Fe5GaSi2 (space group I4/mmm)
functional: DFT (LDA)
computed electronic band gap: 0.0 eV